cubic NiAl (No. 221), unsupported (111) film with a thickness of 0.74 nm, made, 9-atomic-layer slab, Al termination on both surfaces, ordered O overlayer adsorbed on the upper one at a coverage of 7.1 atoms/nm² by PBEsol on rescaled r2SCAN geometries (remark: this method missed its lab check on elements' work functions) -> work function Φ averaged over both faces 3.99 eV